Calculated properties

Formula; System; Method; Remark; Initial-state In 1s core-level shift (CLS) from the mean In binding energy in the defect-free film [eV]; Initial-state In 1s core-level shift (CLS) from the same atom's binding energy in the pristine structure [eV]
amorphous InGaZnO4; "In atom (bonded to 4 O and 1 H; to 5 O without the defect; 1.96 Å from the defect) at interstitial H (charge -1; as H on metal; nearest metals Zn at 1.6 Å, In at 2.0 Å, Zn at 2.5 Å, Zn at 2.5 Å and Ga at 3.0 Å)"; r2SCAN; "not checked against measurements; a learned potential made the glass; usually not the lowest form at this charge; without the cell's charged background, about 0.2 eV higher per unit of positive charge; with the core hole its sign may differ"; -0.53; -0.07